First-principles data

crystal & space group & system & method & remark & result \\
\hline
SrLaFeSnO$_6$ & #7 & - & DFT-HSE06 & not the ground state & G$_H$ 81.77 GPa; Young's modulus (Voigt–Reuss–Hill average) 211.3 GPa; highest spin moment of any atom 4.179 μB; isotropic Poisson ratio (VRH) 0.292; longitudinal sound velocity v$_l$ (polycrystalline) 6.550 km s⁻¹; polycrystalline shear wave velocity 3.549 km s⁻¹ \\
Ba2RuZnO6 & Fm-3m & - & DFT (LDA) & not the ground state & density of states within about 0.2 eV of the Fermi energy 0.576 states/eV per atom; spin polarization around the Fermi energy 68.05 %; highest spin moment of any atom 1.084 μB \\
ScTiMn2Cu8Ga4 & I4/mmm & - & PET-OMat-S (machine-learned potential) & - & E$_{form}$ -0.17 eV per atom \\
SnReS4 & P3m1 & - & r2SCAN+rVV10 & without LO-TO splitting & highest phonon wavenumber at q = 0 (without LO–TO splitting) 410 1/cm \\
IrF4 & Fdd2 & at 7.5 GPa & DFT-r2SCAN & - & calculated energy gap 0.21 eV \\
Sr$_4$Cr$_3$O$_{10}$ & #139 & - & DFT-r2SCAN & not the ground state & spin polarization around the Fermi energy 99.87 % \\
NaClF6 & R-3 & - & DFT-r2SCAN & - & directionally averaged hole effective mass (harmonic mean) 1.821 m0; optical transition energy (median) 6.083 eV \\
MgGaBSe$_2$STe & #1 & - & PET-MAD-S 1.6 (machine-learned potential) & - & atomic volume 24.1 Å3/atom \\
Co4CuAl3 & P4mm & - & DFT-PBEsol & - & E$_{form}$ -0.18 eV per atom \\
CdCu$_4$O$_5$ & #139 & - & MS0 & - & calculated energy gap 0.00 eV \\
C$_{10}$H$_6$Cl$_2$N$_2$S$_2$ & #2 & under 2 GPa & rVV10 & - & directionally averaged hole effective mass (harmonic mean) 4.195 m0 \\
TiMoCu$_4$Ag$_2$ & #115 & - & DFT-r2SCAN & - & calculated density 8.693 g/cm3; average nearest-neighbor distance 2.656 Å; a-axis length 3.756 Å; c lattice constant 8.312 Å; average Cu-site bond length (12 nearest neighbors) 2.753 Å \\